Calculated properties

r²SCAN+rVV10 predicts that a surface Ru atom (bonded to 9 Ru, and to Cl of the adsorbate; level with the adsorbate-free surface's top heavy atom; one of 8 alike) beside the adsorbed product of the step TiCl2* → TiCl* + Cl* (earlier: TiCl4 dissociates at its bond to Cl, then the fragment gives Cl to the face) on bare Ru(0001) (coverage 0.99 per nm²) (remark: the product may have lower forms) has a d_min(Ru–Ru) of 2.57 Å, a length of the longest ruthenium–ruthenium bond of 2.73 Å and a length of the Ru-Cl bond to the adsorbed species of 2.51 Å.